First-principles data

- fcc Cu: DFT-PBEsol lattice constant a 3.564 Å, density 9.321 g/cm³, mean distance to the nearest neighbour 2.520 Å, mean distance from Cu to its 12 nearest neighbours 2.520 Å; vs measured: a = 3.615 Å (fcc), density 8.96 g/cm³ (fc cubic, 293 K)
- GaAlAsSb (R3m, #160): DFT-PBEsol lattice constant a 4.189 Å, lattice constant c 20.52 Å, density 4.688 g/cm³, mean distance to the nearest neighbour 2.516 Å, shortest distance between two atoms 2.461 Å
- Ga2PAs (P3m1, #156), Ge atom occupying a Ga lattice site (site 4 of 6), 1/18 substitution: DFT-r2SCAN lattice constant a 3.948 Å, lattice constant c 19.21 Å, mean distance from the doped site to its 4 nearest neighbours 2.426 Å, change in volume per atom 0.640 %
- ceria (CeO2), Cl atom occupying an O lattice site, 1/16 substitution: DFT-PBE lattice constant a 5.564 Å, mean distance from the doped site to its 4 nearest neighbours 2.579 Å, change in volume per atom 5.597 %
- A-type La2O3, Hf atom occupying a La lattice site, 1/12 substitution: DFT-PBE lattice constant a 3.910 Å, lattice constant c 6.108 Å, mean distance from the doped site to its 7 nearest neighbours 2.234 Å, change in volume per atom -2.585 %
- Ru4GeSi3 (R3, #146), As atom occupying a Ge lattice site, 1/4 substitution: DFT-r2SCAN lattice constant a 6.700 Å, lattice constant c 8.284 Å, mean distance from the doped site to its 13 nearest neighbours 2.761 Å, change in volume per atom 0.351 %
- GeSb2SeTe3, sheet, under +1% of biaxial strain in its plane: DFT-PBEsol lattice constant a 4.167 Å, height between the outermost atoms 10.75 Å
- Ge2SiN4 (I-42d), In substituting for Ge, 25% In: DFT-PBEsol lattice constant a 6.924 Å, lattice constant c 6.694 Å, mean distance from the doped site to its 4 nearest neighbours 2.038 Å, change in volume per atom 7.024 %
- Ba2SrTi3O9 (Pm, #6): DFT-r2SCAN lattice constant a 5.663 Å, lattice constant b 3.956 Å, lattice constant c 8.921 Å
- Sn3GeSi2N8 (Pm, #6): DFT-PBEsol lattice constant a 8.100 Å, lattice constant b 3.170 Å, lattice constant c 8.328 Å
- 3R-MoSSe: PBE+D3(BJ) lattice constant a 3.216 Å, lattice constant c 18.39 Å, density 6.259 g/cm³, mean distance to the nearest neighbour 2.444 Å, mean spacing of the layers 6.130 Å
- SnGeSTe (R3m, #160), Sb atom occupying a Sn lattice site, 1/7 substitution: DFT-PBE lattice constant a 4.185 Å, lattice constant c 21.27 Å, mean distance from the doped site to its 3 nearest neighbours 2.668 Å, change in volume per atom -0.243 %
- In2AsN (P-4m2): DFT-PBEsol lattice constant a 3.900 Å, lattice constant c 5.561 Å
- Sc2AgGeN4 (P-6m2), In substituting for Sc, 1 in 8: DFT-PBEsol lattice constant a 3.595 Å, lattice constant c 9.200 Å, mean distance from the doped site to its 5 nearest neighbours 2.226 Å, change in volume per atom 0.867 %
- RuCo (P3m1, #156), Fe atom occupying a Co lattice site (site 1 of 4), Fe doping level: 6.25%: DFT-PBEsol lattice constant a 2.616 Å, lattice constant c 16.13 Å, mean distance from the doped site to its 12 nearest neighbours 2.571 Å, change in volume per atom 0.070 %
- VMn2Al (Fm-3m, #225), Ni atom occupying an Al lattice site, Ni doping level: 25%: DFT-r2SCAN (remark: doubtful) lattice constant a 6.025 Å, mean distance from the doped site to its 8 nearest neighbours 2.573 Å, change in volume per atom -1.659 %